First-principles data

With LDA, we obtain for a 2D sheet of hexagonal InGaS2 in #186 (2 layers) (remark: doubtful) an ionisation energy of 6.54 eV. With PBE, we obtain for rhombohedral Cd3HgZnTe5(11-20) surface in #160 (4.6 Å film) an ionisation energy of 5.36 eV. With r2SCAN, we obtain for rhombohedral MgZnO2(11-20) surface in #160 (6.4 Å film) an ionisation energy of 5.62 eV. Calculations on a 2D sheet of MoWSe3Te with PBE (remark: doubtful) yield an ionisation energy of 4.90 eV. With PBE+D3(BJ), we obtain for a 2D sheet of rhombohedral Pt3SSe5 in #146 (1 layer) (remark: doubtful) an ionisation energy of 5.86 eV. With PBE, we obtain for tetragonal SrCaTi2O6(100) surface in #121 (5.4 Å film) an ionisation energy of 5.39 eV. Calculations on the (100) surface of Ga3As2Sb in I-4m2 (4.2 Å film) with BLYP yield an ionisation energy of 4.52 eV. With PBE+D3(BJ), we obtain for orthorhombic cesium triiodide(001) surface in #62 (15.1 Å film) an ionisation energy of 5.96 eV.